Calculated properties

With HSE06, we obtain for Na2TeO4 (space group Pbcn) a calculated minimum direct band gap of 3.89 eV and a calculated Eg^SOC of 3.90 eV.
Calculations on Ag₄Hg₄O₁₆PV₃ (space group C2, No. 5) with r²SCAN yield a formation energy per atom of -1.4 eV/atom.
With r²SCAN, we obtain for Mg₂O₄Pt (space group I4̄2d, No. 122) a calculated band gap of 2.4 eV.
Calculations on Al₄Ca₃Li₄N₈Sr (space group P1, No. 1) with r²SCAN yield a bulk modulus B of 113 GPa.
Calculations on LaYSe3 (space group Fddd) with r2SCAN+rVV10 yield a formation energy per atom of -2.2 eV/atom.
With HSE06, we obtain for Bi₂O₁₁Si₄ (space group P4₂/m, No. 84) a formation energy per atom of -2.4 eV/atom.
With r2SCAN+rVV10, we obtain for LiSe₈Ta₄ (space group P6₃/mmc, No. 194) an average volume per atom of 21 Å^3/atom.
Calculations on Os₅Si₄ (space group R3̄m, No. 166) with r²SCAN yield a formation energy per atom of -0.2 eV/atom.
Calculations on MoSc₂Si₂ (space group P4/mbm, No. 127) with r2SCAN, quasi-harmonic to first order yield a direction-averaged linear expansion coefficient αL(300 K) computed with the r2SCAN functional of 8.3 ppm/K, a linear thermal expansivity α averaged from 300 K to 1000 K using the r2SCAN meta-GGA of 9.1 ppm/K, a Grüneisen γ (300 K, r²SCAN) of 1.49, a constant-volume thermal pressure coefficient at room temperature from the r2SCAN functional of 3.20 MPa/K, an αa (300 K, r2SCAN) of 7.2 ppm/K and a linear thermal expansion coefficient along the b axis at room temperature (r2SCAN) of 7.2 ppm/K.
Calculations on LiAl7O2N6 (space group P-3m1) with r²SCAN yield a volumetric mass density of 3.23 g/cm^3, an energy above the convex hull of competing phases of 113 meV per atom and an atomisation energy per atom of 5.67 eV/atom.
With r²SCAN, we obtain for the C₅TiW₄(101̄4) surface (space group R3̄m, No. 166) a vacuum work function of 5.0 eV.
With r²SCAN, we obtain for Ba2MoO5 (space group Pna21) a bulk modulus B of 68 GPa.
Calculations on AsReTaW₂ (space group P4/nmm, No. 129) with r²SCAN yield a calculated band gap of 0.0 eV.
Calculations on C₂Cs₂O₄ (space group Pbam, No. 55) with derived from HSE06, and from the study of self-trapping (r2SCAN, with the carrier's self-interaction removed), with any spin-orbit correction yield a calculated separation of the self-trapped hole level from the CBM (any SOC correction included in the gap) of 1.73 eV.
With r2SCAN+rVV10, we obtain for SrCuSbSeS2 (space group Pmn21) a volumetric mass density of 4.84 g/cm^3, an energy above the convex hull of competing phases of 7 meV per atom and an atomisation energy per atom of 3.98 eV/atom.
With r²SCAN, we obtain for As₂CsIr₆Zn₄ (space group P4/mmm, No. 123) a volumetric mass density of 12.31 g/cm^3, an energy above the convex hull of competing phases of 107 meV per atom, an atomisation energy per atom of 4.49 eV/atom and an electronic DOS g(EF) of 0.56 per eV per atom.
With r2SCAN+rVV10, we obtain for Be₂CuGaHgTe₅ (space group C222₁, No. 20) an average volume per atom of 26 Å^3/atom.
Calculations on CsHf₄K₃Lu₄O₁₆ (space group P1̄, No. 2) with r²SCAN yield a formation energy per atom of -3.3 eV/atom.
With r2SCAN+U, we obtain for α-MoO₃ (space group Pnma, No. 62) a formation energy per atom of -1.9 eV/atom. Experimentally, it has a formation enthalpy of -180 kcal/mol.
Calculations on GeNi₂O₄ (space group Imma, No. 74) with r2SCAN+U yield an elongation of the equilibrium crystal shape of 1.07, a percentage of total facet area from the dominant form in the equilibrium morphology of 40 %, an area-weighted mean surface energy from the Wulff construction of 1.67 J/m^2, an E_form (5 nm NP) of -1.434 eV/atom and a sphericity Ψ of the equilibrium particle shape of 0.94.
With HSE06, we obtain for N₂SnZn (space group P3m1, No. 156) an average volume per atom of 12 Å^3/atom.
Calculations on the (001) surface of TiPt2 (space group Immm) with r²SCAN yield a vacuum work function of 5.0 eV.
Calculations on ScCoRhIn (space group F-43m) with r²SCAN yield a magnetization M of 0.0 Bohr magnetons per atom.
With r²SCAN, we obtain for the La₈MoO₃₂PdTa₆(011̄) surface (space group P1, No. 1) (remark: may be polar) a surface energy γ of 1.2 J/m^2.
Calculations on KSr5Ca5GdZn6Bi12 (space group Cm) with r2SCAN+rVV10 (remark: the magnetic order is undecided) yield a magnetization M of 0.2 Bohr magnetons per atom.
With PBEsol, we obtain for CuLi₂₄P₄Zn₇ (space group P3m1, No. 156) a calculated band gap of 0.0 eV.
Calculations on K₂Te₂Zn (space group P4₂/mcm, No. 132) with r2SCAN+rVV10 yield a bulk modulus B of 20 GPa.
Calculations on O₂₀S₃Te₆ (space group Pmn2₁, No. 31) with r2SCAN+D4 yield a magnetization M of 0.0 Bohr magnetons per atom.
With r²SCAN, we obtain for AcNiRu (space group Imma) an average volume per atom of 19 Å^3/atom.
Calculations on Ac4Be3O9 (space group I213) with r²SCAN yield a volumetric mass density of 7.82 g/cm^3, an energy above the convex hull of competing phases of 134 meV per atom and an atomisation energy per atom of 6.42 eV/atom.
With r²SCAN, we obtain for Bi₂Ga₂NaRh₄ (space group P4/mmm, No. 123) a formation energy per atom of -0.4 eV/atom.
With r²SCAN, we obtain for As₂Ca₂O₅ (space group Pnma, No. 62) an average volume per atom of 15 Å^3/atom.